mTASK gives orthorhombic AgGaSe2 (silver gallium selenide) (Ibam) a mean electron mass of 0.37 m_e.

DD-r2SCANH predicts that orthorhombic Al3N2As (Cmc2_1) ((001) in-plane biaxial strain of +1.5%) has a calculated smallest direct gap of 3.248 eV.

r2SCAN+rVV10 predicts that tetragonal FePt3 (I4/mmm) ((001) in-plane biaxial strain of -0.75%) has a mean in-plane stress, positive in tension of -2.368 GPa.

PBEsol gives cubic GaNi2Al (Fm-3m) a calculated band gap of 0.00 eV.

r2SCAN gives orthorhombic In2STe2 (Imm2) a bulk modulus of 20 GPa.

PBEsol gives rhombohedral WTi2Si2C5 (R3m) (at 10 GPa) a density of states within about 0.2 eV of the Fermi level of 0.325 states/eV per atom.

r2SCAN+D3(BJ) predicts that triclinic C6H10Cl4N4Sn (P-1) (at 1 GPa) has a calculated band gap of 1.73 eV.

r2SCAN gives TiSb (P213) (on the lattice of ZrSb) a density of states within about 0.2 eV of the Fermi level of 0.664 states/eV per atom, a shear modulus (Hill average) of 30.32 GPa, a Young's modulus (Hill average) of 75.92 GPa, an elastic constant C11 of 103.6 GPa, an elastic constant C12 of 24.79 GPa and an elastic constant C44 of 25.42 GPa.

PBEsol gives Ni4Co2AuIn3 (Pm) a lattice constant a of 5.130 Å, a lattice constant b of 4.019 Å, a lattice constant c of 7.329 Å, a density of 9.848 g/cm³, a mean distance to the nearest neighbour of 2.451 Å and a β of the conventional cell of 94.00 °.

HSE06 predicts that orthorhombic RhC4N2H4Br2 (Cmmm) has a net moment of 0.08 μB/atom.

TASK predicts that wurtzite magnesium selenide (under uniaxial strain of -0.75% in the [11-20] direction) has a mean electron mass of 0.26 m_e.

rVV10 predicts that monoclinic C2H4O2SSe (Pc) (under uniaxial strain of -1% in the [010] direction) has a hole mass (harmonic mean over directions) of 1.544 m_e, an energy relative to the unstrained cell of 0.079 meV/atom and a uniaxial stress, positive in tension of -0.231 GPa.

HISS predicts that PtCo4Ni3 (Pmm2) (remark: doubtful: the cells may be in different spin or electronic states, so their differences needn't come from the stated change) has a net moment of 1.35 μB/atom.

r2SCAN+D3(BJ) gives orthorhombic Y2ScIrGa3Sn2 (Amm2) a calculated band gap of 0.00 eV.

HSE06 predicts that Hg2Mg3SSe4 (R3m) has a calculated band gap of 1.06 eV.

r2SCAN gives orthorhombic Hf3Co2Ru2Si5 (Pmm2) a density of states within about 0.4 eV of the Fermi level of 0.438 states/eV per atom.